First-principles data

According to r2SCAN, Mo self-diffusion along the Σ11 (332)[1-10] symmetric tilt grain boundary in bcc Mo (remark: this method missed its lab check) has a formation energy of the Mo vacancy of 1.80 eV and a formation energy of the Mo self-interstitial of 2.31 eV.